| Formula | Symmetry | Case | Functional | Density of states N(E) averaged over approximately EF ± 0.2 eV [states/eV per atom] |
|---|---|---|---|---|
| AuB₃As₃ | Pm | using the AuB₃P₃ cell parameters | DFT (PBE) | 0.150 |